formula & symmetry & theory & result \\
\hline
CsIn$_4$Bi$_3$ & P-3m1 & a search for other structures (r2SCAN+rVV10, from learned potentials' guesses) & height above the crystal of the lowest other structure that a search finds -40 meV per atom \\
UCo & Fd-3m & r²SCAN & net moment 0.5 μB per atom \\
ScCo$_4$Be$_8$ & I4/mmm & a learned potential, on a structure that the potential relaxed and DFT didn't & volume by a learned potential, on a structure that it relaxed and DFT didn't 9.64 Å³ per atom; formation energy by a learned potential, on a structure that it relaxed and DFT didn't -0.190 eV per atom; energy above rivals by a learned potential, on a structure that it relaxed and DFT didn't 105 meV per atom \\
delafossite CuInO2 & R-3m & r²SCAN & net moment 0.0 μB per atom \\
YBi2SbTe6 & C2/m & r2SCAN+rVV10 & energy of formation -0.5 eV per atom \\
α-NaFeO2-type KBiSe$_2$ & - & r2SCAN+rVV10 & net moment 0.0 μB per atom \\
Li2TaO3 & Pc & r²SCAN & density 7.21 g/cm³; energy above competing phases 18 meV/atom; cohesive energy 5.92 eV/atom \\
AlMoO$_3$(PO$_4$) & P2$_1$/c & r2SCAN+rVV10 & volume 13 Å³ per atom \\
Ga2O2(SeO3) & Pbcm & r2SCAN+rVV10 & energy of formation -1.6 eV per atom \\
AlSi$_6$ & Pmma & r²SCAN & net moment 0.0 μB per atom \\
L10 MnGa(110) surface & P4/mmm & r²SCAN & surface energy 1.3 J/m² \\
Li$_2$RuNbO$_6$(110) surface & P2/c & r²SCAN & ionization potential 5.9 eV \\
Cs$_2$LiCu$_3$F$_{12}$ & R-3m & r2SCAN+U & shear modulus 29 GPa; Young's modulus 74 GPa \\
Cu$_2$O(NO$_3$)F(010) surface & Fdd2 & r2SCAN+rVV10 & ionization potential 6.0 eV \\
Y$_2$ScZrO$_5$N & P1 & r²SCAN & energy of formation -3.4 eV per atom \\
YFeOs & Pnma & r²SCAN & largest atomic moment 3.01 μB; magnetisation 0.00 T; size of the spin polarisation at Fermi level 0.00 %; lead of parallel spins over the best other order -274 meV per magnetic atom \\